DFT results

MgGeP<sub>2</sub> (001)/Si (100) junction, coincidence cell 3 / r2SCAN+rVV10 with HSE06 band edges (remark: this method missed its lab check) / valence band offset (film relative to the substrate) -0.23 eV / conduction band offset (film relative to the substrate) 0.74 eV